{"formula": "CrCuAgF6", "sg": "C2/c", "case": "at T = 300 K", "xc": "r2SCAN+U", "median free path of the heat carriers [nm]": 4.6, "thermal-conductivity-weighted median phonon group velocity [km/s]": 1.6, "τ_median of heat-conducting phonons [ps]": 3.0}